DFT results

formula	case	method	remark	segregation energy from a substitutional site in bulk W (negative if bound) (most stable site) [eV]
bcc W Σ3 (111)[1$\bar{1}$0] symmetric tilt grain boundary containing Mg solute	A = 0.70 nm² per solute	RPBE	the same calculation in r2SCAN missed its lab check	-0.67